Calculations on polar orthorhombic (Pca21) ZrO2 with Si on 12.5% of the cation sites, with the dopants filling adjacent cation planes in turn, normal to the polar phase's a axis (stress-free, Zr28Si4O64 cell, single domain, axis 1 the long one and 3 along the polarization as counted from fluorite) with r2SCAN meta-GGA (remark: not checked against measurements) yield a piezo coefficient d31 of -0.7 pm/V, a piezo coefficient d32 of -3.1 pm/V, a piezo coefficient d15 of -1.1 pm/V and a piezo coefficient d24 of 12.7 pm/V.

With r2SCAN meta-GGA, we obtain for the polar Pca2₁ phase of HfO$_2$ with 18.8 cat.% In and compensating vacancies on 4.69% of O sites (fully relaxed, one Hf$_{26}$In$_6$O$_{61}$ special quasirandom structure (SQS), single-domain, x_1 along the long axis and x_3 along P, with P referenced to fluorite) (remark: not checked against measurements; the polar phase is strongly distorted) a piezo coefficient d31 of -1.9 pm/V, a piezo coefficient d32 of -1.0 pm/V, a piezo coefficient d15 of 1.2 pm/V and a piezo coefficient d24 of 12.7 pm/V.